## clean (111) surface of platinum, reaction Ru(tmm)(CO)3 → Ru(tmm)(CO)2* + CO* (Ru(tmm)(CO)3 = tricarbonyl(trimethylenemethane)ruthenium) at a full inhibitor layer of butylphosphonic acid (bound by BuPO3H2 → PC4H10O3* + ½ H2; 4.8 per nm²), slab cell with a surface area of 1.67 nm²
r2SCAN+rVV10 results
remark: not checked against measurements; from a constrained structure, not a true saddle; the inhibitors move aside, over an unknown barrier
ETS relative to the separated reactants: 2.40 eV
energy barrier with respect to the adsorbed state: 2.77 eV
ETS(inhibited) − ETS(uninhibited), each at its best site: 6.10 eV

## amorphous SiO2 with 4.1 OH per nm², reaction CCTBA → Co2(CO)5(C6H10)* + CO (CCTBA = dicobalt hexacarbonyl tert-butylacetylene) at a full inhibitor layer of (dimethylamino)trimethylsilane (bound by SiMe3(NMe2) + H* → SiC3H9* + C2H7N; 2.8 per nm²), 1.45 nm² cell
HSE06-D3(BJ)//r2SCAN+rVV10 results
remark: not checked against measurements; from a constrained structure, not a true saddle; its electronic state is in doubt; one patch of a glass that a learned potential made; the slab has a lower form
ETS relative to the separated reactants: 3.41 eV
energy barrier with respect to the adsorbed state: 4.08 eV
ETS(inhibited) − ETS(uninhibited), each at its best site: 3.05 eV

## amorphous HfO2 film surface with an areal OH density of 6.7/nm², reaction Hf(NMe2)4 → HfC8H24N4(H)* (in which the surface's O-H bond parts, with what it took from the surface in brackets; Hf(NMe2)4 = tetrakis(dimethylamido)hafnium) at a full inhibitor layer of butyl(dimethylamino)dimethylsilane (bound by SiMe2(nBu)(NMe2) + H* → SiC6H15* + C2H7N; 2.5 per nm²), less one molecule per cell,, slab cell with a surface area of 1.19 nm²
HSE06-D3(BJ)//r2SCAN+rVV10 results
remark: not checked against measurements; one patch of a glass that a learned potential made
ETS relative to the separated reactants: -0.50 eV
energy barrier with respect to the adsorbed state: 0.15 eV
reaction energy from the separated reactants to the adsorbed products: -1.57 eV

## clean (100)-oriented TiN surface, reaction RuO4 → RuO3* + O* at a full inhibitor layer of methanesulfonic acid (bound by MeSO3H → CH3SO3* + ½ H2; 5.6 per nm²), slab cell with a surface area of 1.78 nm²
rev-vdW-DF2//r2SCAN+rVV10 results
remark: not checked against measurements; from a constrained structure, not a true saddle; its electronic state is in doubt
ETS relative to the separated reactants: 3.89 eV
ETS(inhibited) − ETS(uninhibited), each at its best site: 9.50 eV

## bare Ru(0001), reaction Hf(NMe2)4 → Hf(NMe2)3* + NMe2* (Hf(NMe2)4 = tetrakis(dimethylamido)hafnium) at a full inhibitor layer of 1-hexene (bound by BuCHCH2 → C6H11* + ½ H2; 4.4 per nm²), less one molecule per cell,, 1.57 nm² cell
rev-vdW-DF2//r2SCAN+rVV10 results
remark: not checked against measurements; a structure isn't fully relaxed; from a constrained structure, not a true saddle; the inhibitors move aside, over an unknown barrier
ETS relative to the separated reactants: 1.93 eV
energy barrier with respect to the adsorbed state: 2.80 eV
ETS(inhibited) − ETS(uninhibited), each at its best site: 4.49 eV

## bare Cu(111), reaction RuO4 → RuO3* + O* at a full inhibitor layer of butyl(dimethylamino)dimethylsilane (bound by SiMe2(nBu)(NMe2) → SiC8H20N* + ½ H2; 1.3 per nm²), 1.48 nm² cell
rev-vdW-DF2//r2SCAN+rVV10 results
remark: not checked against measurements
ETS relative to the separated reactants: -1.88 eV
energy barrier with respect to the adsorbed state: 1.13 eV
ETS(inhibited) − ETS(uninhibited), each at its best site: -0.08 eV
reaction energy from the separated reactants to the adsorbed products: -1.90 eV

## bare TaN(100), cubic phase, distorted, reaction Ru(EtCp)(NC4H4) → Ru(NC4H4)* + EtCp* (Ru(EtCp)(NC4H4) = (ethylcyclopentadienyl)(pyrrolyl)ruthenium), slab cell with a surface area of 1.54 nm²
optB88-vdW//r2SCAN+rVV10 results
remark: r2SCAN+rVV10 missed its lab check on barriers; a higher saddle may lie on the way; a structure isn't fully relaxed; crowded by its periodic images; its electronic state is in doubt; the ideal slab's distortion is peculiar to this cell
ETS relative to the separated reactants: -1.85 eV

## amorphous WO3 with 4.1 × 10¹⁴ OH/cm² (model of W native oxide), reaction O-[C5H13O2Si]* + HfCl4 → O-HfCl3* + [C5H13O2Si]Cl at a full inhibitor layer of trimethoxy(propyl)silane (bound by Si(nPr)(OMe)3 + H* → SiC5H13O2* + CH4O; 2.0 per nm²), less one molecule per cell,, slab cell with a surface area of 1.46 nm²
optB88-vdW//r2SCAN+rVV10 results
remark: not checked against measurements; a higher saddle may lie on the way; an unconfirmed saddle; one patch of a glass that a learned potential made
ETS relative to the separated reactants: 1.00 eV
energy barrier with respect to the adsorbed state: 2.59 eV